## Au3In (Pmmn), (100) surface, 7.2 Å film
DFT-PBE results
surface energy per unit area: 0.6 J/m2

## GeBiSbTe4, sheet
DFT-HSE06 results
remark: doubtful: the step to a band edge, which was taken from another method's bands, may not hold here
calculated largest spacing between adjacent energy levels near the Fermi level: 0.589 eV
calculated occupied-unoccupied gap: 0.589 eV

## monoclinic ordered Nb0.5Ta0.5O2 (#8), sheet, 1L
SevenNet-l3i5 (machine-learned potential) results
remark: doubtful: it includes the strain energy of another functional's geometry
E_form: -2.3 eV per atom

## trigonal SrCoO2 (#152)
DFT (LDA) results
D_calc: 5.418 g/cm3
⟨dNN⟩: 1.978 angstrom
unit-cell parameter a: 5.422 angstrom
unit-cell parameter c: 6.449 angstrom
mean Sr–neighbor distance (14 nearest neighbors): 2.913 angstrom

## Cd4Se3S (P-43m), neutral Cd vacancy, 32-atom cell, from the pure elements
MACE-MPA-0 (machine-learned potential) results
E_f: 2.2 eV

## Zr2AlN MAX phase, Sn_Al center, 1/8 substitution
DFT-PBE results
unit-cell parameter a: 3.254 angstrom
unit-cell parameter c: 14.48 angstrom
average distance from the dopant site to its 12 nearest neighbors: 3.139 angstrom
ΔV/V (per-atom volumes): 0.608 %

## α-gallium, neutral B_i center, 32-atom host supercell
DFT-PBE results
DOS within ~0.4 eV of EF: 0.308 states/eV per atom

## dicalcium cuprate, (001) film, ~12 Å thick, outermost Ca replaced by Sr
DFT-PBE results
calculated energy band gap: 0.0 eV

## monoclinic ordered Sc0.8Al0.2N(100) (#12), thickness t = 9.0 Å
DFT-r2SCAN results
remark: doubtful: it includes the strain energy of another functional's geometry
surface energy per unit area: 3.8 J/m2

## AgCuGa2Se4 (I-4), Cd substituting for Ag, 1 in 4
DFT-PBE results
calculated occupied-unoccupied gap: 0.000 eV

## trigonal In3GaTeSe3 (#156), neutral V_Ga center, 32-atom host supercell
PBE+D3(BJ) results
average outward displacement of the defect's nearest neighbors: -0.542 angstrom
greatest distance moved by any host atom: 1.010 angstrom

## orthorhombic TiVGe4 (#22)
DFT-r2SCAN results
E_form: -0.2 eV per atom

## tetragonal Pd3Cu(100) (#139), thickness t = 5.7 Å
MACE-MPA-0 (machine-learned potential) results
surface energy per unit area: 1.5 J/m2

## trigonal MoCrS2Se2 (#156)
r²SCAN+rVV10 results
single-crystal elastic constant C33: 36.14 GPa
single-crystal elastic constant C44: 7.80 GPa
ν (Hill average): 0.266

## bcc indium(110), thickness t = 8.1 Å
RPBE results
remark: doubtful
DOS within ~0.2 eV of EF: 0.542 states/eV per atom

## beta-gallium(II) selenide, Si_Ga center, 1/16 substitution
r²SCAN+D3(BJ) results
unit-cell parameter a: 3.762 angstrom
unit-cell parameter c: 16.03 angstrom
average distance from the dopant site to its 4 nearest neighbors: 2.377 angstrom
ΔV/V (per-atom volumes): -0.640 %

## monoclinic In2Al2AsSb3 (#6), neutral Al_In center (site 4 of 4), 32-atom cell, chemical potentials of the pure elements
DFT-PBE results
E_f: -0.2 eV

## trigonal InAlPAs(11-20) (#156), thickness t = 4.1 Å
HSE06@PBE results
IP: 6.0 eV

## 2H-copper(I) aluminate (#194)
RPBE results
calculated energy band gap: 2.0 eV

## trigonal HfZrSnS6 (#156), neutral Hf_i center, 36-atom cell, chemical potentials of the pure elements
PBE+D3(BJ) results
E_f: -2.3 eV

## orthorhombic ordered GaAs0.75Sb0.25 (#38), neutral V_As center (site 1 of 2), 32-atom cell, chemical potentials of the pure elements
DFT-PBEsol results
remark: doubtful
E_f: 2.5 eV

## triclinic Ti3GeAs4O2 (#1)
MACE-MPA-0 (machine-learned potential) results
remark: doubtful
Voigt–Reuss–Hill shear modulus: 9.15 GPa
Young's modulus E in the Hill approximation: 21.49 GPa
maximum zone-centre vibrational frequency of the computational cell: 644.4 1/cm
ν (Hill average): 0.174
polycrystalline longitudinal sound velocity: 2.381 km/s
polycrystalline shear wave velocity: 1.496 km/s

## yttrium arsenide, (001) film, ~12 Å thick, outermost Y replaced by Sc
DFT-PBEsol results
work function: 4.5 eV

## TaMnIrAl (F-43m)
DFT (LDA) results
remark: without LO-TO splitting
ω_max(Γ): 319 1/cm